{"formula": "Li6CoCl8", "sg": "No. 225", "xc": "r2SCAN+U", "slope of Eg versus pressure [meV/GPa]": -40.0, "theoretical volumetric deformation potential of the energy gap [eV]": 1.24, "theoretical aV (lowest direct gap) [eV]": 1.24, "normalized volume derivative of the magnetic moment, (V/M)(dM/dV)": 0.00, "bulk modulus [GPa]": 30.9}
{"formula": "Y3TaO7", "sg": "No. 20", "xc": "DFT-r2SCAN", "slope of Eg versus pressure [meV/GPa]": -0.4, "theoretical volumetric deformation potential of the energy gap [eV]": 0.06, "bulk modulus [GPa]": 141}
{"formula": "ZnGe(SO4)3", "sg": "R3c", "xc": "DFT-r2SCAN", "slope of Eg versus pressure [meV/GPa]": 169, "theoretical volumetric deformation potential of the energy gap [eV]": -10.9, "theoretical aV (lowest direct gap) [eV]": -11.0, "bulk modulus [GPa]": 64.8}
{"formula": "Cs3Rb2InBr6", "sg": "No. 12", "xc": "r2SCAN+rVV10", "slope of Eg versus pressure [meV/GPa]": -108, "theoretical volumetric deformation potential of the energy gap [eV]": 1.69, "theoretical aV (lowest direct gap) [eV]": 1.46, "bulk modulus [GPa]": 15.6}
{"formula": "CuScSe2", "sg": "No. 156", "xc": "DFT-r2SCAN", "slope of Eg versus pressure [meV/GPa]": -18.7, "theoretical volumetric deformation potential of the energy gap [eV]": 1.42, "theoretical aV (lowest direct gap) [eV]": 0.06, "bulk modulus [GPa]": 76.1}
{"formula": "Sc2GeO5", "sg": "C2/c", "xc": "DFT-r2SCAN", "slope of Eg versus pressure [meV/GPa]": 30.0, "theoretical volumetric deformation potential of the energy gap [eV]": -4.58, "theoretical aV (lowest direct gap) [eV]": -4.40, "bulk modulus [GPa]": 153}
{"formula": "Ba4SiP4", "sg": "P42/nmc", "xc": "r2SCAN+rVV10", "slope of Eg versus pressure [meV/GPa]": -32.0, "theoretical volumetric deformation potential of the energy gap [eV]": 1.42, "theoretical aV (lowest direct gap) [eV]": 1.03, "bulk modulus [GPa]": 44.2}
{"formula": "TlBr2F", "sg": "No. 12", "xc": "r2SCAN+rVV10", "slope of Eg versus pressure [meV/GPa]": -219, "theoretical volumetric deformation potential of the energy gap [eV]": 2.23, "theoretical aV (lowest direct gap) [eV]": 1.78, "bulk modulus [GPa]": 10.2}
{"formula": "CuMgF5", "sg": "No. 15", "xc": "DFT-r2SCAN", "slope of Eg versus pressure [meV/GPa]": 13.0, "theoretical volumetric deformation potential of the energy gap [eV]": -1.16, "normalized volume derivative of the magnetic moment, (V/M)(dM/dV)": -0.03, "bulk modulus [GPa]": 89.0}
{"formula": "sulvanite-type Cu3TaSe4", "sg": "P-43m", "xc": "DFT-r2SCAN", "slope of Eg versus pressure [meV/GPa]": -16.3, "theoretical volumetric deformation potential of the energy gap [eV]": 0.61, "theoretical aV (lowest direct gap) [eV]": 0.86, "bulk modulus [GPa]": 37.6}
{"formula": "CsEuBi", "sg": "No. 129", "xc": "r2SCAN+rVV10", "slope of Eg versus pressure [meV/GPa]": 166, "theoretical volumetric deformation potential of the energy gap [eV]": -2.68, "theoretical aV (lowest direct gap) [eV]": -2.48, "normalized volume derivative of the magnetic moment, (V/M)(dM/dV)": 0.00, "bulk modulus [GPa]": 16.2}
{"formula": "Rb3La3PaSe8", "sg": "No. 166", "xc": "r2SCAN+rVV10", "slope of Eg versus pressure [meV/GPa]": -64.9, "theoretical volumetric deformation potential of the energy gap [eV]": 2.00, "theoretical aV (lowest direct gap) [eV]": 1.99, "normalized volume derivative of the magnetic moment, (V/M)(dM/dV)": 0.10, "bulk modulus [GPa]": 30.8}
{"formula": "lithium hydrogen sulfate (LiHSO4)", "sg": "No. 14", "xc": "r2SCAN+rVV10", "slope of Eg versus pressure [meV/GPa]": 118, "theoretical volumetric deformation potential of the energy gap [eV]": -2.52, "theoretical aV (lowest direct gap) [eV]": -2.91, "bulk modulus [GPa]": 21.4}
{"formula": "Cs4ZnO3", "sg": "No. 14", "xc": "r2SCAN+rVV10", "slope of Eg versus pressure [meV/GPa]": 177, "theoretical volumetric deformation potential of the energy gap [eV]": -4.89, "theoretical aV (lowest direct gap) [eV]": -5.17, "bulk modulus [GPa]": 27.6}
{"formula": "ScAlV2O6", "sg": "P1", "xc": "r2SCAN+U", "slope of Eg versus pressure [meV/GPa]": -8.0, "theoretical volumetric deformation potential of the energy gap [eV]": 1.74, "theoretical aV (lowest direct gap) [eV]": 1.72, "normalized volume derivative of the magnetic moment, (V/M)(dM/dV)": 0.15, "bulk modulus [GPa]": 218}
{"formula": "Sn4O(PO4)2", "sg": "No. 14", "xc": "DFT-r2SCAN", "slope of Eg versus pressure [meV/GPa]": -173, "theoretical volumetric deformation potential of the energy gap [eV]": 2.96, "theoretical aV (lowest direct gap) [eV]": 3.11, "bulk modulus [GPa]": 17.1}